Computed values

Calculations on the (0001) surface of Ni3Fe (space group P63/mmc) (8.0 Å film) with EAM (force field) yield a surface energy per unit area of 1.63 J/m².

Calculations on the (11-20) surface of Hf4Sb2AsP (space group P-3m1) (3.8 Å film) with DFT (r2SCAN) yield a WF of 4.55 eV.

Calculations on rhombohedral Mo3As2P (space group R32) with SCAN yield a mean density of states in a window of roughly ±0.4 eV centred on EF of 0.420 states/eV per atom.

With r2SCAN+rVV10, we obtain for Cr substituting for Mo (next to 4 S and 2 Se) in Ta2Mo3S5Se5 (space group P1) (1 in 6) a lattice parameter a of 3.303 Å, a lattice constant b of 6.549 Å, a cell length c of 14.37 Å, a ⟨dNN⟩ (dopant site, 6-fold coordination) of 2.375 Å and a relative change in mean atomic volume of -0.796 %.

Calculations on the (101) tetragonal Al2Cu4Y surface (space group I4/mmm) (d_slab = 4.0 Å) with HISS yield a WF of 4.62 eV.

Calculations on a Pb-on-Cu substitution in tetragonal Cu2BaO2 (space group I41/amd) (1 out of 12) with DFT (LDA) (remark: doubtful) yield a total magnetization of the cell of 0.009 μ_B and a maximum local spin moment of 0.003 μ_B.

Calculations on monoclinic AgRbS3 (space group C2/c) with DFT-PBEsol yield an E_form of -0.43 eV atom⁻¹.

With hybrid DFT (HSE06), we obtain for the (100) monoclinic Co3Ru2 surface (space group C2/m) (d_slab = 3.6 Å) a calculated Eg of 0.00 eV.

Calculations on a neutral missing Cu atom in orthorhombic NiCoCuO4 (space group Imma) (28-atom supercell) with DFT (r2SCAN) yield a mean outward displacement of first-shell atoms from the defect site of 0.039 Å and a maximum displacement of a host atom from its unrelaxed position of 0.043 Å.

With SevenNet-0 (machine-learned potential), we obtain for Pd4Ni (space group I4/mmm) a lowest zone-centre optic mode frequency (negative when imaginary) of 77.84 cm⁻¹.

Calculations on the (110) tetragonal RuWTi2 surface (space group P4/mmm) (d_slab = 10.9 Å) with hybrid DFT (HSE06) (remark: doubtful: it includes the strain energy of another functional's geometry) yield a surface energy per unit area of 2.96 J/m².

With MACE-MPA-0 (machine-learned potential), we obtain for orthorhombic Al3Fe3Cu2 (space group Immm) a volume per atom of 12.2 Å³ per atom.